Calculated properties

[AM05] Sc2SiTe (space group R-3m), +2% isotropic strain within the (10-10) plane: density of states N(E) averaged over approximately E_F ± 0.2 eV = 0.236 states/eV per atom, ⟨v_F⟩ = 5.239 10⁵ m/s, strain energy = 6.704 meV per atom, average in-plane stress (σ_xx + σ_yy)/2 (tensile > 0) = 2.237 GPa
[DFT-PBEsol] Cd3SSe2 (space group Cmc2_1) (remark: doubtful): mean NN distance = 2.560 Å, lattice constant a = 12.73 Å, unit cell dimension b = 7.345 Å